Calculated properties

monoclinic CaAg7(P2O7)4 (C2) | r2SCAN meta-GGA | formation energy from the elements -1.74 eV/atom
AcFeN2 (P3121) | r2SCAN+rVV10 | magnetic moment per atom 0.00 μ_B/atom
Y2Co2Ga (Immm), no spin | r2SCAN meta-GGA | formation energy from the elements -0.26 eV/atom
monoclinic K3As2Te4 (P2_1/c) | r2SCAN meta-GGA | mean atomic volume 39.3 Å3/atom
monoclinic Mg3Al9O15N (Pm) | r2SCAN meta-GGA | incompressibility 207 GPa
hexagonal Sc3CuAl3Ge2 (P-62m) | r2SCAN+rVV10 | calculated density 4.60 g/cm3 | decomposition energy (negative if stable) -31 meV atom⁻¹ | cohesive energy 4.71 eV/atom | total DOS at the Fermi energy 0.42 per eV per atom
Hf2InGa2 (P4/mbm), (211) surface | r2SCAN meta-GGA | surface energy γ 1.33 J m-2
tetragonal GeS2 (I-42d) | G₀W₀@r2SCAN (with r2SCAN's spin-orbit coupling added) | computed minimum direct band gap (G0W0+SOC) 4.24 eV | computed G₀W₀+SOC gap difference Eg(direct) − Eg(fundamental) 0.19 eV